Computed values

Within HSE, tetragonal Ba2Zn3GaSn4 in P-4m2 is found to have a calculated band gap of 0.0 eV.
cubic BaSrCaRuO6 in F-43m was studied in HSEsol (remark: not the ground state), where its calculated band gap equals 0.0 eV.